Simulation summary

| Compound | Space group | Theory | Formation energy [eV per atom] |
|---|---|---|---|
| LaNiCu2 | Cmcm | r²SCAN | -0.2 |
| NdZn | Pm-3m | r²SCAN | -0.3 |